compound; case; method; remark; result
a-Al2O3 with a surface OH coverage of 7.2 per nm²; "reaction C2H5S2* + H* → ethanedithiol at a full inhibitor layer of 1,2-ethanedithiol (bound by ethanedithiol + OH* → C2H5S2* + H2O; 2.7 per nm²), simulation cell cross-section 1.11 nm²"; r2SCAN+rVV10; "this method missed its lab check on layers' densities and losses; one patch of a glass that a learned potential made; the reference surface relaxed to a lower form; the slab has a lower form"; "barrier height 0.33 eV; reaction energy to the adsorbed products 0.07 eV; reaction energy ΔE, products fully separated 1.18 eV; product desorption energy 1.11 eV"
clean Ge(001)-2×1; reaction NH3(g) → NH2* + H* (dissociative adsorption) at the two atoms of one dimer (bare Ge and bare Ge), 2.56 nm² cell; RPBE//r2SCAN+rVV10; r2SCAN+rVV10 missed its lab check on barriers; "activation energy from the adsorbed state 1.40 eV; saddle-point energy relative to the separated reactants 0.77 eV; reverse barrier 1.08 eV"
H/Si(110) surface, H-covered everywhere but the reaction site; reaction SiHCl3(g) → SiCl3* + H* (dissociative adsorption) at two bonded surface atoms (bare Si and bare Si), periodic surface cell, 1.25 nm²; rev-vdW-DF2//r2SCAN+rVV10; r2SCAN+rVV10 missed its lab check on barriers; "activation energy from the adsorbed state 0.59 eV; saddle-point energy relative to the separated reactants 0.21 eV; reverse barrier 2.31 eV; energetic span of the reaction path (largest rise from any state to a later one) 0.59 eV"
amorphous Si2N2O with 1.7 NH2, 3.4 OH and 3.4 NH per nm²; reaction O-H* + BCl3 → O-BCl2* + HCl, 1.18 nm² cell; rev-vdW-DF2//r2SCAN+rVV10; "r2SCAN+rVV10 missed its lab check on barriers; a lower path may exist; a proton moves first, over the path's highest saddle; includes a surface proton's move; its edge-sharing tetrahedra may be unusually reactive; one patch of a glass that a learned potential made; the slab has a lower form"; activation barrier from the adsorbed state 0.26 eV
methylated amorphous SiO2 (a model of SiOCH), with 2.8 Si-CH3 and 1.4 OH per nm², carrying the product of Ru(chd)(CO)3 → Ru(chd)(CO)2* + CO; reaction Ru(chd)(CO)2* + H2 → RuH(CO)2(chd·H)* (and then RuC8H10O2 leaves to the gas), simulation cell cross-section 1.45 nm²; r2SCAN+rVV10; "not checked against measurements; one patch of a glass that a learned potential made; the slab may have a lower form"; "activation barrier from the adsorbed state 0.39 eV; ETS − E(separated reactants) 0.31 eV; largest barrier from any local minimum along the path 0.67 eV; reaction energy with the products still adsorbed, referenced to the separated reactants -0.60 eV; ΔE_rxn (separated reactants → separated products) 0.08 eV; product desorption energy 0.68 eV"
hydroxylated wz-ZnO(0001) with 5.6 bridging OH per nm²; reaction O-H* + Hf(NEtMe)4 → O-Hf(NEtMe)3* + HNEtMe (first ligand exchange), periodic surface cell, 1.08 nm²; RPBE//r2SCAN+rVV10; "r2SCAN+rVV10 missed its lab check on barriers; crowded by its periodic images; other bonds change too; the polar slab has an unscreened field"; "forward barrier from the beginning of the reaction path 0.31 eV; saddle-point energy relative to the separated reactants 0.55 eV; reverse barrier from the adsorbed products 0.75 eV"
amorphous Al2SiO5; reaction Al-O + H2O → Al-OH + H-O of one molecule with one Al-O bond, at one 1.87 Å bond picked as typical, with the attacked Al bonded to 5 O, and the leaving O to 4 Al at angles of 84°, 123° and 138° to the bond; PBE0-D3(BJ) on r2SCAN+rVV10 geometries; "barely checked against measurements; a learned potential made the glass; other bonds change too; probably about 0.2 eV too low, to judge by coupled cluster on molecules; the search is unsure in glasses with a metal; the highest of 2 saddles; includes the molecule's move from another atom, where it may react more easily"; transition-state energy above the molecule's lowest state beside the bond 2.18 eV
clean (001) surface of silicon with 2×1 periodicity; "reaction Si2H6(g) → Si2H5* + H* (dissociative adsorption; Si2H5 goes to the Sb atom and H to the Si atom) at the two atoms of one dimer (bare Si and bare Sb), periodic surface cell, 2.36 nm²"; RPBE//r2SCAN+rVV10; "r2SCAN+rVV10 missed its lab check on barriers; the saddle covers only part of the step"; "activation energy from the adsorbed state 0.26 eV; saddle-point energy relative to the separated reactants 0.40 eV"
Ru(0001) whose terrace holds 1.0 O atoms per nm²; etch step *RuO + *O → RuO2(g) (the Ru is an adatom, and takes O from the terrace), 1.01 nm^2 surface supercell; rev-vdW-DF2//r2SCAN+rVV10; "not checked against measurements; a higher saddle may lie on the way; a structure isn't fully relaxed; its electronic state is in doubt; the saddle may be that of another motion"; "barrier height 0.50 eV; reverse barrier from the adsorbed products 0.10 eV"
Si0.5Ge0.5(100)-(2×1), with one F on each dimer atom; etch step (*Ge)2(*GeF)SiF + HF(g) → (*Ge)2SiF2 + *GeHF (HF breaking the Si-Ge dimer bond), at a site where one Si atom starts bonded to F at 1.59, Ge at 2.38, Ge at 2.39, Ge at 2.46 Å, 1.22 nm² cell; r2SCAN+rVV10; "this method missed its lab check on barriers; one random arrangement of the alloy"; "activation energy from the adsorbed state 1.33 eV; transition-state energy vs. reactants at infinite separation 0.86 eV; reverse barrier 2.60 eV"
NH2/NH-terminated β-Si3N4(10-10) (4.5 NH2 nm⁻², 4.5 NH nm⁻²); reaction NH2* + HCOOH → O2CH* + NH3 (surface group's replacement), periodic surface cell, 1.32 nm²; ωB97M-V//r2SCAN+rVV10 with a CCSD(T) cluster correction; "not checked against measurements; a barrierless path may exist"; "activation energy from the adsorbed state 0.99 eV; saddle-point energy relative to the separated reactants 0.20 eV; reverse barrier from the adsorbed products 1.16 eV"
H-terminated 4H-SiC(000-1); reaction H(g) + H* → H2(g) (abstraction by a radical) at a surface C atom, periodic surface cell, 0.98 nm²; RPBE//r2SCAN+rVV10; r2SCAN+rVV10 missed its lab check on barriers; "activation energy from the adsorbed state 0.03 eV; saddle-point energy relative to the separated reactants 0.11 eV; reverse barrier from the adsorbed products 0.42 eV; maximum uphill energy along the full pathway through desorption, from any state to any later one 0.11 eV"